First-principles data

r2SCAN meta-GGA run on an N vacancy with added H near the interface of Si3N4 on the polar faces of GaN, 5.1 Å into the amorphous Si3N4 from interface 1, the Ga face, (0001), of GaN against Si3N4 (remark: one site in one model; the passivant doesn't stay bonded at the defect; includes a wider rearrangement of the stack; its rebonding leaves an atom further out short of a bond; its depth differs with its charge; the same calculation in HSE06 missed its lab check) finished: energy of the +2/+1 transition level relative to the valence-band edge of GaN = 1.49 eV
HSE06 hybrid DFT run on O-vacancy–2H complex near the interface of a SiO2 overlayer on the polar GaN faces, interface 1, GaN (0001) (Ga face)/amorphous SiO2, d = 0.7 Å into the SiO2 (remark: one site in one model; the passivant doesn't stay bonded at the defect; this method missed its lab check) finished: energy of the +4/+2 transition level relative to the valence-band edge of GaN = 0.55 eV